DFT results

Calculations on a Si_{Hf}-Hᵢ pair in monoclinic hafnium oxide in P2₁/c (charge -1, C1 symmetry, local vibrational mode: the 2nd highest of 6, a bend or wag of H across its bond to Si) with r2SCAN meta-GGA yield a change in harmonic wavenumber when the defect's silicon-28 atom is replaced by silicon-30 of -2.7 cm-1.

With r2SCAN meta-GGA, we obtain for a C_{Si}-Hᵢ pair in 4H-silicon carbide (4H polytype, charge 0, Cs symmetry, local vibrational mode: the 2nd highest of 5, a bend or wag of H across its bond to C) a ¹²C→¹³C isotope shift of the harmonic frequency for the defect's C atom of -0.7 cm-1 and a ¹²C→¹³C isotope shift of the harmonic frequency for one C atom 1.10 Å from the defect's H of -8.4 cm-1.

Calculations on a C_{Si}-Clᵢ pair in silicon (Si) (charge +1, C1 symmetry, local vibrational mode: the 2nd highest of 3, mainly a stretch of Si-C) with r2SCAN meta-GGA yield a ¹²C→¹³C isotope shift of the harmonic frequency for the defect's C atom of -18.2 cm-1 and a change in harmonic wavenumber when one silicon-28 atom 2.01 Å from the defect's carbon is replaced by silicon-30 of -2.5 cm-1.

Calculations on B on Si's site next to interstitial H in alpha-quartz SiO2 in P3221 (charge 0, C1 symmetry, local vibrational mode: the 2nd highest of 7) with r2SCAN meta-GGA (remark: its lab check passed, but had no case like this) yield a ¹¹B→¹⁰B isotope shift of the harmonic frequency for the defect's B atom of 37.1 cm-1 and a ¹⁶O → ¹⁸O isotope shift of the harmonic frequency for an O atom 1.37 Å from the defect B atom of -12.1 cm-1.